Simulation summary

According to ωB97M-V/SMD//B3LYP-D4 with no outer waters, the aqueous species VO2(C4H4O6)(H2O)⁻ (distorted trigonal bipyramidal, singlet, ligand bound by 1 alcohol O and 1 carboxyl O, protonated at alcohol O and carboxyl O; ligand, in any protonation state: L-tartrate) has a HOMO energy of -9.928 eV, a LUMO energy (may be a diffuse state) of 0.103 eV, a continuum solvation energy of -312.9 kJ/mol and a dipole moment (about the center of mass) of 11.54 D.
According to ωB97M-V/SMD//B3LYP-D4 with no outer waters, [Cd(NO3)2(H2O)4] in aqueous solution (pentagonal bipyramidal, singlet, ligand bound by 3 O; ligand, in any protonation state: nitrate) has a HOMO energy of -10.316 eV, a LUMO energy (may be a diffuse state) of 0.444 eV, a continuum solvation energy of -179.2 kJ/mol and a dipole moment of 5.69 D.
At the ωB97M-V/SMD//B3LYP-D4 with no outer waters level, the aqueous species Ta(C4H3O6)(OH)3⁻ (distorted octahedral, singlet, ligand bound by 1 alcohol O and 2 carboxyl O, protonated at alcohol O; ligand, in any protonation state: L-tartrate) shows a HOMO energy of -9.784 eV, a LUMO energy (may be a diffuse state) of 0.798 eV, a continuum solvation energy of -271.0 kJ/mol and a dipole moment (about the center of mass) of 8.77 D.
According to ωB97M-V/SMD//B3LYP-D4 with no outer waters, [Fe(NH3)3(OH)(H2O)2]2+ in water (octahedral, S = 5/2) has a HOMO energy of -10.544 eV, a LUMO energy (may be a diffuse state) of -1.152 eV, a continuum solvation energy of -887.8 kJ/mol and a dipole moment (about the center of mass) of 7.21 D.